First-principles data

compound, system, functional, clamped-ion piezoelectric constant e33 [C m⁻²], internal-strain contribution to the piezoelectric constant e33 [C m⁻²], "elastic stiffness coefficient C33, clamped-ion contribution [GPa]"
"Al,Y-codoped polar orthorhombic (Pca2_1) ZrO2 with Al on 3.12% and Y on 3.12% of the cation sites and compensating vacancies on 1.56% of the O sites", "stress-free, one quasi-random Zr30AlYO63 cell, single domain, axis 1 the long one and 3 along the polarization as counted from fluorite", r2SCAN+rVV10, 0.59, -2.23, 422